When Bi3Pt4SbAs4 [R3] is calculated with TPSS, the reflectance at 589 nm is 59.01 %, the refractive index at 589 nm is 4.383, the extinction coefficient at 589 nm is 3.715, the refractive index at 193 nm is 1.294 and the extinction coefficient at 193 nm is 2.304.